According to RPBE//r2SCAN+rVV10, the reaction SiH3(NSi2H6) → SiH2(NSi2H6)* + H* on bare tungsten(110) (A = 1.13 nm² per cell) (remark: r2SCAN+rVV10 missed its lab check on barriers) has an energy barrier with respect to the adsorbed state of 0.00 eV and an energy of the transition state with respect to the separated reactants of -4.45 eV. At the HSE06 on r2SCAN+rVV10 geometries level, polar orthorhombic (Pca21) HfO2 with Sc on 12.5% of the cation sites and Ta on 12.5% of the cation sites (stress-free, one quasi-random Hf24Sc4Ta4O64 cell, uniform polarization reversal with oxygen crossing the cation planes, through Pbcm) shows a calculated band gap (at the transition state) of 5.08 eV. According to B2GP-PLYP-D3(BJ)//ωB97X-D3(BJ), the gas-phase dissociative ionization e⁻ + AuMe → Au + CH3⁺ + 2 e⁻ (remark: not checked against measurements) has an Eth (thermochemical, 0 K) of 12.41 eV. According to r2SCAN+rVV10 in VASP, SiH4 adsorbed on bare IrO2(110) (coverage 0.83 per nm², intact) (remark: this method missed its lab check; the thin slab distorts; at best metastable, as a reacted form is lower in r2SCAN+rVV10) has an energy of adsorption, negative when adsorption is favorable of -1.63 eV. At the harmonic transition-state theory on optB88-vdW//rev-vdW-DF2 level, the reaction SiH3OC(CH3)(CHC(CH3)(O))* → acac* + SiH3* on Sc/Si-terminated ScSi(010) (axes c < a < b) (acac: acetylacetonate) (remark: the same calculation in rev-vdW-DF2 missed its lab check on barriers; the program warned about an electronic state; a lower, chelated state may have been missed; it probably has a faster way to split) shows a 200 °C forward rate constant, log10(k/s⁻¹) of 11.2, a 300 °C forward rate constant, log10(k/s⁻¹) of 11.6 and a 400 °C forward rate constant, log10(k/s⁻¹) of 11.9. At the r2SCAN+rVV10 level, the etch step *Ru + *OH + HBr(g) → *Ru-Br + H2O(g) (HBr turning OH into H2O; once the site has reacted with 1 HBr) on Ru(0001), with a quarter layer of O in hcp hollows (2×2) (surface area of 1.01 nm² per cell) (remark: other bonds change too; the reference surface relaxed to a lower form) shows a length of the newly formed Ru-Br bond in the product of 2.60 angstrom. At the rev-vdW-DF2 level, Ni/Si-terminated NiSi(111) with adsorbed CH3CH(CH3)NCH shows a d(C_ads–Si_surf), shortest of 1.94 angstrom, a d(N_ads–Si_surf), shortest of 1.77 angstrom, a longest carbon-nitrogen bond length in the adsorbate of 1.47 angstrom and a r_max(C–C), adsorbate-internal bonds of 1.53 angstrom. At the r2SCAN+rVV10 level, the reaction SnH4(g) → SnH3* + H* (dissociative adsorption) at two neighbouring atoms of a step's edge (bare Si and bare Si) on otherwise H-terminated Si(001)-(2×1) with nonrebonded SB steps (A = 4.73 nm² per surface cell) shows a Sn-Si bond length of the newly formed bond in the product of 2.60 angstrom and a H-Si bond length of the newly formed bond in the product of 1.50 angstrom. At the HSE06 ΔSCF on r2SCAN+rVV10 geometries level, a C atom (in a molecule with no bond to the surface; bonded to 3 H and C; one of 6 alike) of intact adsorbed SiH2(NHtBu)2 on α-cristobalite SiO2(101) with 4.9 single silanols per nm² (coverage 0.61 per nm²) (remark: not checked against measurements) shows a core-level C 1s binding-energy shift (relative to C bonded to 3 H and C in gaseous SiH2(NHtBu)2) of 0.24 eV. At the LAK on r2SCAN geometries level, an O atom (bonded to 3 In and 1 Ga; 2.72 Å from the defect) at an O vacancy holding one H (charge -1; as H on metal; the missing O was bonded to 1 In, 1 Ga and 2 Zn; nearest metals Ga at 1.2 Å, Ga at 1.7 Å, Ga at 2.8 Å, Zn at 3.0 Å and In at 3.3 Å) in a-InGaZnO4 model prepared by cooling at 3 K/ps (remark: such values missed their lab check; a learned potential made the glass; it may ionize in a larger cell; metals trap two of the electrons, and in HSE06 such forms are almost never as stable as charge +1; the sign means little, as η is near 1) shows a ¹⁷O quadrupolar coupling constant C_Q of -1.82 MHz. According to DFT-PBEsol, P42/nmc HfO2 containing 6.25 cation% Y, 3.12 cation% Ti and compensating vacancies on 1.56% of O sites (no applied stress, one SQS realization with cell contents Hf29Y2TiO63) (remark: the same calculation in r2SCAN+rVV10 missed its lab check) has a relative energy (polar Pca2_1 phase = 0) of 23.3 meV per formula unit. According to ωB97X-D3(BJ), gaseous HfCpCl⁺ (doublet, cation of: chloro(cyclopentadienyl)hafnium) has a zero-point energy correction of 2.342 eV. At the r2SCAN-D4//ωB97X-D3(BJ) level, the gas-phase dissociative ionization e⁻ + RhCp(CO)(N2) → RhCp(CO)⁺ + N2 + 2 e⁻ (remark: not checked against measurements) shows an Eth (thermochemical, 0 K) of 8.13 eV. According to rev-vdW-DF2, Cu(CF3C(O)CC(CF3)O)(vtms) adsorbed on Cu(111) (vtms: vinyltrimethylsilane, SiC5H12) (remark: some starts fell apart, so it may be short-lived) has a nearest-neighbor distance from adsorbate Cu to surface Cu of 2.46 angstrom, a d(O_ads–Cu_surf), shortest of 2.01 angstrom, a d(C_ads–Cu_surf), shortest of 2.10 angstrom, a longest copper-carbon bond length in the adsorbate of 2.08 angstrom, a r_max(C–C), adsorbate-internal bonds of 1.55 angstrom and a longest carbon-silicon bond length in the adsorbate of 1.90 angstrom. At the LAK on r2SCAN geometries level, a Ga atom (bonded to 5 O at 1.85 to 2.07 Å) in non-crystalline In–Ga–Zn oxide with [In]:[Ga]:[Zn] = 1:3:2 (melt-quench model no. 4, without defects) (remark: such values missed their lab check; a learned potential made the glass) shows a ⁷¹Ga quadrupolar coupling constant C_Q of -15.9 MHz. According to DFT-PBEsol, cation-codoped polar orthorhombic ZrO2 containing Ca (3.12% of cation sites) and Mo (3.12% of cation sites) (no applied stress, one SQS realization with cell contents Zr30CaMoO64) (remark: not checked against measurements) has a BH of 190 GPa and a GH of 98 GPa.